[DFT-r2SCAN] AgIn2PSe2 (space group I-4m2), (100) surface, 8.4 Å film: surface energy σ = 0.50 J m⁻²
[DFT-HSE06] rhombohedral KMg₂Cd₂As₃(11-20) (space group R-3m), 4.4 Å slab: surface energy σ = 0.44 J m⁻²